DFT results

| Compound | Case | Functional | Remark | Result |
|---|---|---|---|---|
| α-quartz SiO2(0001) with a geminal silanol density of 9.7 nm⁻² | etch step (*O)2SiF(OH) + HCl(g) → (*O)2SiClF + H2O(g) (HCl replacing OH), 1.44 nm² supercell | r2SCAN+rVV10 | this method missed its lab check on barriers | activation barrier (from the adsorbed state) 1.10 eV; transition-state energy (relative to the separated reactants) 0.80 eV; reverse barrier (from the adsorbed products) 0.69 eV; overall barrier (largest rise from any state to a later one, desorption included) 1.10 eV |
| (2×1)-reconstructed Si(100) carrying one H on every dimer atom | etch step (*Si)2SiCl2 → the surface without it + SiCl2(g) (SiCl2 leaving; once the site has reacted with 1 HCl), surface unit cell of 1.18 nm² | RPBE//r2SCAN+rVV10 | r2SCAN+rVV10 missed its lab check on barriers; a spin crossing wasn't calculated; its electronic state is in doubt; the saddle may be that of another motion | activation barrier 2.20 eV; reverse barrier (from the adsorbed products) 0.08 eV |